Simulation summary

## beta-trisilicon tetranitride in P6<sub>3</sub>/m, N<sub>Si</sub>, charge state -1
DFT-r2SCAN results
Bader charge of one N atom 3.6 Å from the defect center: -2.31 e

## Al in Fm-3m, V on Al's site at the coherent twin boundary on (111)
PBEsol on r2SCAN geometries results
remark: not checked against measurements; the reference site may not be converged; this method finds another magnetic state
segregation energy at the site closest to the fault plane (negative = bound): -0.008 eV

## a-In-Zn-O (cation ratio In:Zn = 1:1), Zn atom (with a share of the trapped electrons; neighbours O at 1.90, 1.94 and 1.97 Å; nearest metal Zn at 3.04 Å; 2.55 Å from the defect) at an O vacancy (charge 0; the missing O was bonded to 3 In and 1 Zn; nearest metals In at 2.0 Å, In at 2.4 Å, Zn at 2.6 Å, In at 2.8 Å and Zn at 3.4 Å)
HSE06 on r2SCAN geometries results
remark: such values missed their lab check; a learned potential made the glass
electric quadrupole interaction constant C_Q(⁶⁷Zn): 45.2 MHz
electric field gradient asymmetry parameter: 0.36

## B4 zinc monoxide, Si<sub>Zn</sub>, BTE-RTA, T = 300 K, q = +2, n<sub>def</sub> = 1e20 cm⁻³, carrier-phonon scattering not included
r2SCAN + T-matrix and Boltzmann transport results
remark: this method missed its lab check on dopants that give free carriers; the defect's scattering is probably a little low
cut-off frequency below which phonon modes account for 50% of the lattice heat conduction: 1.9 THz
mean free path below which phonons carry 50% of the heat: 130 nm

## LuRh<sub>3</sub>C in Pm-3m, r2SCAN-relaxed structure
LAK results
mean Fermi velocity v<sub>F</sub>: 5.27 ×10⁵ m/s

## V_La on LaSi<sub>2</sub>(112) (ThSi<sub>2</sub> prototype, Si termination), ideal surface with the energetically preferred termination
DFT-r2SCAN results
remark: not checked against measurements; this ideal face wouldn't be stable in equilibrium
E<sub>f</sub>^eff at 300 °C (relative to stoichiometric bulk): 0.48 eV

## a stack of α-In2Se3 (fourfold side down), α-In2Se3 (fourfold side up) and α-In2Se3 (fourfold side down) (bottom to top) in AbBcA BcAaB AbBcA stacking, sites lettered from the bottom, anions in capitals
optB86b-vdW results
remark: not checked against measurements
fixed lattice constant (a = a<sub>monolayer</sub>): 4.047 Å
interlayer E<sub>bind</sub> (per interface): 19.60 meV/Å²
potential step ΔV (upper minus lower vacuum): -1177.4 mV
out-of-plane dipole moment per unit area P_2D (positive upward): -10.425 pC/m

## MoFCl<sub>5</sub> → MoFCl<sub>4</sub> + Cl (gas phase)
PBE0-D3(BJ)//ωB97X-D3(BJ) results
remark: not checked against measurements
ΔE<sub>diss</sub>(0 K): 1.34 eV